{"compound": "Ti-Ni compound TiNi₇", "space_group": "P4/mmm, no. 123", "method": "DFT (r2SCAN)", "magnetic moment [μB/atom]": 0.35}
{"compound": "ordered AgIn₀.₅Ga₀.₅O₂", "space_group": "P3̄m1, no. 164", "method": "DFT (r2SCAN)", "magnetic moment [μB/atom]": 0.00}
{"compound": "tantalum antimonide (TaSb₂)", "space_group": "C2/m, no. 12", "method": "DFT (r2SCAN)", "magnetic moment [μB/atom]": 0.00}
{"compound": "Zr5N2", "space_group": "C2/m", "method": "DFT (r2SCAN)", "magnetic moment [μB/atom]": 0.00}
{"compound": "pseudowollastonite-type SrGeO3", "space_group": "C2/c", "method": "hybrid DFT (HSE06)", "magnetic moment [μB/atom]": 0.00}
{"compound": "O13 Se4 Ta2", "space_group": "Pc, no. 7", "method": "r2SCAN+rVV10", "magnetic moment [μB/atom]": 0.00}
{"compound": "iron cobalt silicide (Fe₂Co₃Si)", "space_group": "P3̄m1, no. 164", "method": "DFT (r2SCAN)", "magnetic moment [μB/atom]": 1.82}
{"compound": "As1 B1 O5 Sr1", "space_group": "P3₁, no. 144", "method": "hybrid DFT (HSE06)", "magnetic moment [μB/atom]": 0.00}